First-principles data

tetragonal Hf₃PdAg₂ (space group P4/mmm) was studied in r2SCAN meta-GGA, where its average volume per atom equals 19.0 Å³/atom.

Within HISS, ScSbO4 (space group I41/a) (remark: without LO-TO splitting) is found to have a top zone-centre optical mode of 806 cm^-1.